formula	space group	theory	n(0)	high-frequency dielectric constant	real part of the complex refractive index at 589 nm	static electronic birefringence	Δn at 589 nm	ν_d
Fr2ZnF4	I4/mmm	r2SCAN shifted to the HSE06 gap	1.61	2.58	1.62	0.003	0.003	74